Computed values

PET-MAD-S 1.6 (machine-learned potential) predicts that ordered In₀.₅Ga₀.₅As [Pmc2₁] has a formation energy of -0.39 eV/atom.
PET-OMat-S (machine-learned potential) gives NbSnSe₂Te₂ [P2/m] (remark: doubtful: it includes the strain energy of another functional's geometry) a formation energy of -0.37 eV/atom.
r2SCAN+D3(BJ)-ATM predicts that Ca3GaAl2Sb [Imm2] (remark: doubtful: it includes the strain energy of another functional's geometry) has a formation energy of -0.57 eV/atom.
PET-OMat-S (machine-learned potential) predicts that a free-standing 2D crystal of ordered Mo₀.₇₅W₀.₂₅S₂ has a formation energy of -0.88 eV/atom.
AM05 gives MoSi4C5 [P3m1] (remark: doubtful: it includes the strain energy of another functional's geometry) a formation energy of -0.01 eV/atom.
DFT (LDA) predicts that tarbuttite (HZn₂PO₅) has a formation energy of -2.04 eV/atom.
DFT-PBE gives Na₂CuAgCo₄O₈ [P1̄] (remark: doubtful: it includes the strain energy of another functional's geometry) a formation energy of -0.91 eV/atom.
PBE+D3 gives In5GaSe6 [Cm] (remark: doubtful: it includes the strain energy of another functional's geometry) a formation energy of -0.58 eV/atom.
DFT-PBEsol predicts that ScTaRu₂ [Fm3̄m] has a formation energy of -0.60 eV/atom.
PET-OMat-S (machine-learned potential) predicts that Pd2SiGe [Pmc21] has a formation energy of -0.47 eV/atom.
DFT-PBE predicts that HfWN₂ [P6̄] has a formation energy of -1.02 eV/atom.
DFT (LDA) predicts that CoNi₂Si₃Ge₃ [Imm2] (remark: doubtful: it includes the strain energy of another functional's geometry) has a formation energy of -0.34 eV/atom.
DFT-PBEsol predicts that Sc3CoC4 [Immm] has a formation energy of -0.54 eV/atom.
DFT-PBE predicts that Fe₂Co₂Ni [Imm2] has a formation energy of 0.01 eV/atom.
DFT-PBEsol predicts that thiogallate-type cadmium aluminum selenide has a formation energy of -0.78 eV/atom.
DFT (LDA) predicts that VWSi₄ [Cmmm] (remark: doubtful: it includes the strain energy of another functional's geometry) has a formation energy of -0.46 eV/atom.